First-principles data

1. HfTi2NbN4 (P-6m2): PET-OMAD-S (machine-learned potential) (remark: without LO-TO splitting) top optical phonon 688 cm⁻¹
2. WSeTe (R3m): LDA volume 21.7 Å³ per atom